| Crystal | Symmetry | Theory | Absorption of a small sphere in water (400 to 700 nm) [μm²/μm³] | Absorption of a small sphere in water (700 to 1350 nm) [μm²/μm³] |
|---|---|---|---|---|
| Cu3GeSe2S2 | C2, #5 | DFT-r2SCAN | 9.8 | 14 |
| TiNbSe4 | C2/m, #12 | r2SCAN+rVV10 | 17 | 7.1 |
| Mg2Ag5Zn2 | P-6m2, #187 | DFT-r2SCAN | 18 | 2.8 |
| AgSnSb2Te4 | P2/m, #10 | r2SCAN+rVV10 | 7.6 | 2.6 |